Computed values

| Compound | Symmetry | System | Functional | Remark | Result |
|---|---|---|---|---|---|
| a C dangling bond (backed by three Si) with added OH near the interface of Al2O3 on 4H-SiC(0001) | - | 1.1 Å into the 4H-SiC from interface 2, the C face, (000-1), of 4H-SiC against Al2O3 | HSE06 | one site in one model; one charge is only metastable; a lower structure may be missing; the passivant also bonds to other atoms; the passivant doesn't stay bonded at the defect; the defect moves or rebonds away from this site; its depth differs with its charge; this method missed its lab check | transition level above valence band of 4H-SiC (+2/+1) -0.24 eV |
| polar orthorhombic hafnia | #29 | H–Y complex (H_i–Y_Hf), charge -1, spin 1/2, about C1 symmetry, nucleus: O with 2 Hf at 2.01 to 2.04 Å and 1 Y at 2.29 Å, 2.37 Å from the atom with the most spin | HSE06 | this charge is never the stable one; the electron may be partly the host's own | principal ¹⁷O hyperfine value (smallest in size) -7.69 MHz; principal ¹⁷O hyperfine value (middle in size) -7.85 MHz; principal ¹⁷O hyperfine value (largest in size) -27.4 MHz; core-polarization part of the isotropic ¹⁷O hyperfine coupling 5.04 MHz |
| gaseous ZnCl(OCH2CF3) | - | name: chloro(2,2,2-trifluoroethoxo)zinc | binary-encounter-Bethe (BEB) theory on G0W0 levels//ωB97X-D3(BJ) | not checked against measurements | total electron-impact ionization cross section at 12 eV 0.105 Å²; total electron-impact ionization cross section at 15 eV 1.13 Å²; total electron-impact ionization cross section at 20 eV 3.49 Å²; total electron-impact ionization cross section at 30 eV 7.90 Å²; total electron-impact ionization cross section at 50 eV 12.5 Å²; total electron-impact ionization cross section at 70 eV 14.1 Å² |
| zirconium monocarbide (ZrC) | #225 | Mg interstitial (Mg_i) | r²SCAN | - | Bader charge of Mg 1.54 e; magnetic moment of Mg 0 μB; relaxation volume 17.7 Å³; shortest Mg-C distance 2.08 Å; shortest Mg-Zr distance 2.36 Å |